[r²SCAN+rVV10] a single O adatom on bare CoSi2(111), ending in a Si-Co-Si trilayer: distance to the nearest Si atom (at the easiest hop's saddle) = 1.59 Å, height above the clean surface's outermost atom (at the easiest hop's saddle) = 1.00 Å, Bader charge (at the easiest hop's saddle) = -1.36 e, magnitude of its Hirshfeld spin moment (at the easiest hop's saddle) = 0.00 μB